DFT results

Crystal; Symmetry; Case; Theory; Remark; Result
Cr2AlN; P63/mmc; -; HSE06 hybrid DFT; doubtful; cell volume per atom 12.3 A^3/atom
V7Cr6; R-3m; +4.5% biaxial strain in the (0001) plane, other dimensions held; r2SCAN meta-GGA; -; "energy relative to the unstrained structure 73.23 meV atom⁻¹; average in-plane stress (σxx + σyy)/2 (tensile > 0) 18.97 GPa"
monoclinic C10H9NO2; P21; pressurized to 1 GPa; HISS; -; calculated direct gap Eg,dir 4.448 eV
trigonal Mg4S2SeTe; P3m1; (0001) in-plane biaxial strain of +1%; GGA-PBEsol; -; calculated Eg 1.44 eV